- the gas-phase dissociative electron attachment e⁻ + Te(NMe2)(OH) → Te(NMe2) + OH⁻: CCSD(T)//ωB97X-D3(BJ) (remark: not checked against measurements) thermochemical reaction threshold ΔE(0 K) 1.02 eV
- gas-phase dissociative electron attachment e⁻ + GaCpMe2 → GaMe2 + Cp⁻: PBE0-D3(BJ)//ωB97X-D3(BJ) (remark: not checked against measurements) thermochemical reaction threshold ΔE(0 K) 1.16 eV
- electron-impact cracking of PH(OH) gas to P(OH)⁺ + H + 2e⁻: PBE0-D3(BJ)//ωB97X-D3(BJ) (remark: not checked against measurements) thermochemical reaction threshold ΔE(0 K) 11.57 eV
- gas-phase dissociative ionization e⁻ + CH2NH2 → CH2=NH + H⁺ + 2 e⁻, parent molecule: aminomethyl radical: r2SCAN-D4//ωB97X-D3(BJ) (remark: not checked against measurements) thermochemical reaction threshold ΔE(0 K) 15.40 eV
- electron-impact cracking of SiCl3I gas to SiCl2I⁺ + Cl + 2e⁻: B2GP-PLYP-D3(BJ)//ωB97X-D3(BJ) (remark: not checked against measurements) thermochemical reaction threshold ΔE(0 K) 12.02 eV
- the gas-phase ion-pair formation e⁻ + SiF2Cl → SiFCl⁺ + F⁻ + e⁻: CCSD(T)//ωB97X-D3(BJ) (remark: not checked against measurements) thermochemical reaction threshold ΔE(0 K) 11.36 eV
- gas-phase dissociative electron attachment e⁻ + InBr3(thf) → InBr2(thf)⁻ + Br, thf: tetrahydrofuran: r2SCAN-D4//ωB97X-D3(BJ) (remark: not checked against measurements) thermochemical reaction threshold ΔE(0 K) 0.66 eV
- the gas-phase dissociative electron attachment e⁻ + Hdmpd → CH3C(CH)CH3 + CH3CCH2⁻, parent molecule: 2,4-dimethyl-1,3-pentadiene: PBE0-D3(BJ)//ωB97X-D3(BJ) (remark: not checked against measurements) thermochemical reaction threshold ΔE(0 K) 4.14 eV